| crystal | symmetry | case | functional | result |
|---|---|---|---|---|
| InAlPAs | No. 25 | (010) biaxial strain, ε∥ = -3.6%, ε⊥ = 0 | r²SCAN | energy relative to the unstrained cell 36.72 meV/atom; mean in-plane stress, positive in tension -7.230 GPa |
| InGa3PSb2As | No. 25 | under uniaxial strain of -3% in the [001] direction, other dimensions fixed | GGA-PBEsol | energy relative to the unstrained cell 6.983 meV/atom; uniaxial stress, positive in tension -2.702 GPa |
| cuprite (Cu2O) | - | (110)-plane biaxial strain: +1% | r²SCAN | energy relative to the unstrained cell 0.325 meV/atom; mean in-plane stress, positive in tension 0.418 GPa |
| n = 3 Ruddlesden–Popper Sr4Ti3O10 | - | (110)-plane biaxial strain: -0.8% | rigid-ion Morse (force field) | energy relative to the unstrained cell 1.607 meV/atom; mean in-plane stress, positive in tension -2.544 GPa |
| Rb2ZnGeSe4 | No. 121 | (100) biaxial strain, ε∥ = -3%, ε⊥ = 0 | DFT-LDA | energy relative to the unstrained cell 13.04 meV/atom; mean in-plane stress, positive in tension -2.822 GPa |
| ordered InSe0.25S0.75 | No. 8 | (100)-plane biaxial strain: +1% | r²SCAN+D3(BJ) | energy relative to the unstrained cell 1.549 meV/atom; mean in-plane stress, positive in tension 0.894 GPa |
| InGeSbSe4 | R3m | +4.5% shear strain between [11-20] and [0001] | rVV10 | energy relative to the unstrained cell 2.587 meV/atom; shear stress 0.694 GPa |
| MoN2 | No. 194 | uniaxially strained by +1.2% along [11-20] | PET-OMAD-S (machine-learned potential) | energy relative to the unstrained cell 1.574 meV/atom; uniaxial stress, positive in tension 4.570 GPa |
| WMo2 | No. 2 | (010) biaxial strain, ε∥ = +3%, ε⊥ = 0 | EAM (force field) | energy relative to the unstrained cell 54.78 meV/atom; mean in-plane stress, positive in tension 17.37 GPa |
| ordered BeSe0.5Te0.5 | No. 122 | (100)-plane biaxial strain: +0.75% | r²SCAN | energy relative to the unstrained cell 0.868 meV/atom; mean in-plane stress, positive in tension 0.924 GPa |
| KTlS3 | No. 36 | +2.25% shear, axes [001] and [010] | r²SCAN+D4+SOC | energy relative to the unstrained cell 0.379 meV/atom; shear stress 0.205 GPa |
| Na3Ag2AuF6 | No. 12 | (001) biaxial strain, ε∥ = +1.6%, ε⊥ = 0 | SevenNet-0 (machine-learned potential) | energy relative to the unstrained cell 1.175 meV/atom; mean in-plane stress, positive in tension 0.690 GPa |
| 2H-CuAlO2 | - | (11-20) biaxial strain, ε∥ = -3.6%, ε⊥ = 0 | WC | energy relative to the unstrained cell 47.93 meV/atom; mean in-plane stress, positive in tension -23.31 GPa |
| In4AlP4As | No. 44 | (010)-plane biaxial strain: -1.5% | PET-OMAD-S (machine-learned potential) | energy relative to the unstrained cell 4.461 meV/atom; mean in-plane stress, positive in tension -1.909 GPa |
| Al4N3P | No. 215 | (001)-plane biaxial strain: +1.5% | r²SCAN | energy relative to the unstrained cell 4.045 meV/atom; mean in-plane stress, positive in tension 3.464 GPa |
| zinc-blende MgSe | No. 216 | (110)-plane biaxial strain: -2.25% | WC | energy relative to the unstrained cell 5.882 meV/atom; mean in-plane stress, positive in tension -1.559 GPa |
| CsK2TlCl4 | No. 10 | (001) biaxial strain, ε∥ = +2.4%, ε⊥ = 0 | r²SCAN | energy relative to the unstrained cell 4.472 meV/atom; mean in-plane stress, positive in tension 0.822 GPa |
| Y2C3N6 | No. 12 | (001)-plane biaxial strain: -4.5% | r²SCAN | energy relative to the unstrained cell 30.61 meV/atom; mean in-plane stress, positive in tension -9.197 GPa |
| fluorite-type CoSi2 | No. 225 | (110) biaxial strain, ε∥ = +3%, ε⊥ = 0 | CHGNet 0.3.0 (machine-learned potential) | energy relative to the unstrained cell 23.91 meV/atom; mean in-plane stress, positive in tension 8.901 GPa |
| SnSi6C | P-42m | +1.2% biaxial strain in the (001) plane | MACE-MPA-0 (machine-learned potential) | energy relative to the unstrained cell 1.609 meV/atom; mean in-plane stress, positive in tension 1.146 GPa |
| InGa3P3As | Amm2 | +1% uniaxial strain along [001], other dimensions held | GGA-PBEsol | energy relative to the unstrained cell 0.791 meV/atom; uniaxial stress, positive in tension 1.147 GPa |
| β-BeO | - | uniaxially strained by +2% along [110] | GGA-PBEsol | energy relative to the unstrained cell 2.956 meV/atom; uniaxial stress, positive in tension 6.646 GPa |
| BaSrScNbO6 | No. 8 | (001) biaxial strain, ε∥ = +1%, ε⊥ = 0 | PET-MAD-S 1.6 (machine-learned potential) | energy relative to the unstrained cell 2.846 meV/atom; mean in-plane stress, positive in tension 3.321 GPa |
| MgC2 | P42/mnm | +1.6% biaxial strain in the (110) plane | r²SCAN | energy relative to the unstrained cell 3.847 meV/atom; mean in-plane stress, positive in tension 2.908 GPa |